Simulation summary

Task: estimate the PBEsol result for the point defect Mg_{Sb} (5-fold site) in a sheet of BiSbTe3 (1 out of 6).
Answer: lattice constant a 4.248 Å, lattice constant b 23.69 Å, height between the outermost atoms 3.895 Å, mean distance from the doped site to its 5 nearest neighbours 2.944 Å and change in area per atom -1.542 %

Q: What does MACE-MPA-0 (machine-learned potential) give for the neutral point defect H_{i} in CHfNTi (R3m) (28-atom cell, chemical potentials of the pure elements)?
A: The formation energy is 1.02 eV.

Task: estimate the rev-vdW-DF2 result for a sheet of BN (P-6m2) (2 layers).
Answer: mean distance to the nearest neighbour 1.449 Å, height between the outermost atoms 3.282 Å and mean spacing of the layers 3.281 Å

Q: What does r2SCAN+rVV10 give for Br substituting for Te in HgZnSeTe (P3m1) (1 in 9)?
A: The calculated gap between filled and empty levels is 0.000 eV.